DFT results

r²SCAN on HSE06 geometries gives the Ba-vacancy pair ($\mathrm{Ba_{Hf}}$–$\mathrm{V_{O}}$) in baddeleyite-type hafnium(IV) oxide (charge -3, spin 1/2, on the O site with 3 Hf at a mean 2.08 Å, about C1 symmetry, nucleus: O with 4 Hf at 2.11 to 2.41 Å, 2.41 Å from the atom with the most spin) (remark: in a test radical the isotropic part was over 25% off the all-electron value) an isotropic part of the ¹⁷O hyperfine tensor of -9.04 MHz and a uniaxial hyperfine constant b of the oxygen-17 nucleus (A∥ = a + 2b) of -1.36 MHz.